Computed values

Within r2SCAN, amorphous Mg70Zn30 (remark: a learned potential made the glass; some cells are partly ordered) is found to have a harmonic lattice specific heat C_V at 100 K of 0.433 J g⁻¹ K⁻¹, a harmonic lattice specific heat C_V at 150 K of 0.544 J g⁻¹ K⁻¹, a harmonic lattice specific heat C_V at 200 K of 0.597 J g⁻¹ K⁻¹, a harmonic lattice specific heat C_V at 250 K of 0.625 J g⁻¹ K⁻¹, a harmonic lattice specific heat C_V at 300 K of 0.641 J g⁻¹ K⁻¹ and a harmonic lattice specific heat C_V at 400 K of 0.658 J g⁻¹ K⁻¹. Within r2SCAN, amorphous Se54Te37Ge9 (remark: a learned potential made the glass) is found to have a static relative permittivity of 17.625. amorphous Sb53Te28S19 was studied in r2SCAN+rVV10 (remark: a learned potential made the glass), where its harmonic lattice specific heat C_V at 100 K equals 0.182 J g⁻¹ K⁻¹, its harmonic lattice specific heat C_V at 150 K equals 0.206 J g⁻¹ K⁻¹, its harmonic lattice specific heat C_V at 200 K equals 0.217 J g⁻¹ K⁻¹, its harmonic lattice specific heat C_V at 250 K equals 0.223 J g⁻¹ K⁻¹, its harmonic lattice specific heat C_V at 300 K equals 0.226 J g⁻¹ K⁻¹ and its harmonic lattice specific heat C_V at 400 K equals 0.230 J g⁻¹ K⁻¹. amorphous Mg70Cu28.5Au1.5 was studied in r2SCAN (remark: a learned potential made the glass; this method failed its lab check), where its total thermal conductivity (300 K) equals 11.6 W m⁻¹ K⁻¹, its electronic thermal conductivity at 300 K equals 11.0 W m⁻¹ K⁻¹ and its phononic thermal conductivity k_ph at 300 K equals 0.59 W m⁻¹ K⁻¹. amorphous HfO2-Al2O3 (molar ratio 77.3:22.7) was studied in r2SCAN+rVV10 (remark: a learned potential made the glass), where its mean Born charge of Al equals 2.99 e, its mean Born charge of Hf equals 4.84 e and its mean Born charge of O equals -2.29 e. Within r2SCAN+rVV10, amorphous SiO2-Li2O (molar ratio 80.2:19.8) (remark: a learned potential made the glass; this method failed its lab check; its conductivities tend to be low) is found to have a 100 K thermal conductivity by the Allen-Feldman (AF) method of 0.479 W m⁻¹ K⁻¹, a 150 K thermal conductivity by the Allen-Feldman (AF) method of 0.684 W m⁻¹ K⁻¹, a 200 K thermal conductivity by the Allen-Feldman (AF) method of 0.830 W m⁻¹ K⁻¹, a 250 K thermal conductivity by the Allen-Feldman (AF) method of 0.935 W m⁻¹ K⁻¹, a 400 K thermal conductivity by the Allen-Feldman (AF) method of 1.12 W m⁻¹ K⁻¹ and a 500 K thermal conductivity by the Allen-Feldman (AF) method of 1.19 W m⁻¹ K⁻¹. amorphous ZrO2-HfO2-TiO2-La2O3 (molar ratio 57.6:22:15.7:4.7) was studied in r2SCAN (remark: a learned potential made the glass), where its static relative permittivity equals 21.894. amorphous Ge20Sb14Se66 was studied in r2SCAN+rVV10 (remark: a learned potential made the glass), where its harmonic lattice specific heat C_V at 500 K equals 0.292 J g⁻¹ K⁻¹ and its harmonic lattice specific heat C_V at 600 K equals 0.294 J g⁻¹ K⁻¹.